Calculated properties

With DFT-r2SCAN, we obtain for Mn substituting for Ti in Ti2VAu (P42/mmc) (1 in 16) (remark: doubtful: the cells may be in different spin or electronic states, so their differences needn't come from the stated change) a density of electronic states g(E) within roughly 0.4 eV on either side of the Fermi level of 0.843 states/eV per atom and a total spin moment m$_{s}$ of the cell of 7.044 Bohr magnetons.
Calculations on a neutral Y-on-Te antisite (site 1 of 2) in Y8SiBi3Te4 (R-3m) (32-atom cell, from the pure elements) with MS-PBEl (remark: doubtful: it includes the strain energy of another functional's geometry) yield a defect formation energy of 5.0 eV.
With DFT-r2SCAN, we obtain for the orthorhombic TlCNS (010) surface (Pbcm, No. 57) (slab thickness = 13.3 Å) a mean nearest-neighbour distance of 1.722 Å, a height difference between the highest and lowest nuclei in the film of 12.14 Å and a shortest nearest-neighbor distance of 1.181 Å.
With DFT-PBEsol, we obtain for hexagonal V$_{4}$AuAlC$_{2}$ (P-6m2, No. 187) an E$_{form}$ of -0.5 eV per atom.
Calculations on a (100) thin film of PdAgF$_{4}$ (approximately 11 Å in thickness, {110}-oriented in the parent tetragonal frame, bromine in place of the outermost fluorine) with DFT-r2SCAN yield an E$_{vac}$ − E$_{F}$ of 5.6 eV.
Calculations on monoclinic Sc$_{3}$SiSe$_{2}$ (C2/c, No. 15) with TM (remark: doubtful: it includes the strain energy of another functional's geometry) yield an E$_{form}$ of -1.4 eV per atom.
With r2SCAN+SOC, we obtain for a titanium substitutional on tantalum (next to 12 Co, 1 Ta and 3 W) in trigonal Ta$_{3}$WCo$_{8}$ (P3m1, No. 156) (site fraction 1/9) (remark: doubtful: it includes the strain energy of another functional's geometry) a substitution energy of -0.1 eV.
Calculations on the rhombohedral CoCu$_{6}$Al (11-20) surface (R-3m, No. 166) (slab thickness = 8.0 Å) with HISS yield a density of electronic states g(E) within roughly 0.2 eV on either side of the Fermi level of 0.245 states/eV per atom, a DOS spin polarization near E$_{F}$ of -2.53 % and a maximum site-projected spin moment of 1.950 Bohr magnetons.